gaseous TeHBr, name: bromohydridotellurium by binary-encounter-Bethe (BEB) theory on G0W0 levels//ωB97X-D3(BJ) (remark: not checked against measurements) → total electron impact ionisation cross-section at 70 eV 10.2 Å², total electron impact ionisation cross-section at 100 eV 9.30 Å², total electron impact ionisation cross-section at 200 eV 6.72 Å², total electron impact ionisation cross-section at 500 eV 3.66 Å², total electron impact ionisation cross-section at 1000 eV 2.15 Å²
Zn2SnO4 (P4122) doped to 3.1×10²¹ cm⁻³ with Ti on the Sn sublattice (25% of sites), periodic array of neutral dopants, at the undoped r2SCAN lattice, no spin-orbit coupling by TASK on r2SCAN geometries (remark: not checked against measurements) → dopant-induced VB edge shift (host-core reference) 0.003 eV, Bloch character retained by the valence band edge 96 %, Ti character at the top of the valence band 0.3 %, ΔE_CBM (doped minus undoped, host cores aligned) 0.343 eV, band-unfolding weight of the CBM state 90 %, Ti character at the bottom of the conduction band 1.9 %